First-principles data

compound & symmetry & method & N(E$_{F}$) [per eV per atom] \\
\hline
monoclinic intermetallic NiPt & P2, No. 3 & DFT (r2SCAN) & 0.85 \\
orthorhombic intermetallic SmNiGa$_{4}$ & Cmcm, No. 63 & DFT (r2SCAN) & 0.31 \\
tetragonal intermetallic Nb$_{14}$VW & P4/mmm, No. 123 & DFT (r2SCAN) & 1.14 \\
monoclinic intermetallic VAl & P2$_{1}$/m, No. 11 & DFT (r2SCAN) & 0.046 \\
La3Pt2Al9 & Immm & DFT (r2SCAN) & 0.39 \\
rhombohedral intermetallic La$_{3}$Ru$_{2}$ & R$\bar{3}$c, No. 167 & DFT (r2SCAN) & 0.44 \\
YZn2Ge2 & Cmcm & DFT (r2SCAN) & 0.26 \\
BaZn11Al & C2/m & DFT (r2SCAN) & 0.21 \\
HfZrZn2 & Fm-3m & DFT (r2SCAN) & 0.18 \\
orthorhombic intermetallic Mn$_{3}$Pt$_{5}$ & Cmmm, No. 65 & DFT (r2SCAN) & 0.43 \\
Sc4SnBiN2 & P-6m2 & DFT (r2SCAN) & 0.51 \\
monoclinic Eu$_{2}$Mo$_{3}$O$_{10}$(SeO$_{3}$)$_{2}$·H$_{2}$O & P2$_{1}$/m, No. 11 & DFT (r2SCAN) & 0.15 \\
hexagonal intermetallic UPdIn & P$\bar{6}$2m, No. 189 & DFT (r2SCAN) & 0.73 \\
Ir2Si3 & P63/mmc & DFT (r2SCAN) & 0.29 \\
monoclinic barium nickel tin nitride Ba$_{2}$Ni$_{2}$Sn$_{2}$N & C2/m, No. 12 & DFT (r2SCAN) & 0.43 \\
hexagonal intermetallic HoAuSn & P6$_{3}$mc, No. 186 & DFT (r2SCAN) & 0.11 \\
orthorhombic intermetallic CaLaRhCu & Amm2, No. 38 & DFT (r2SCAN) & 0.54 \\
CaRhSi & P21/c & DFT (r2SCAN) & 0.31 \\
monoclinic yttrium vanadium aluminum carbide Y$_{2}$V$_{4}$Al$_{3}$C$_{3}$ & C2/c, No. 15 & DFT (r2SCAN) & 0.65 \\
monoclinic TlAg$_{2}$TeBr$_{8}$ & P2/m, No. 10 & r²SCAN+rVV10 & 0.16 \\
orthorhombic chromium ruthenium phosphide CrRu$_{3}$P$_{2}$ & Pmc2$_{1}$, No. 26 & DFT (r2SCAN) & 0.57 \\
Cu2SmSi2 & I4/mmm & DFT (r2SCAN) & 0.24 \\
tetragonal Ta$_{4}$GeP & P4/mcc, No. 124 & DFT (r2SCAN) & 0.53 \\
cubic intermetallic BaCa$_{3}$Pt & Pm$\bar{3}$m, No. 221 & DFT (r2SCAN) & 0.62 \\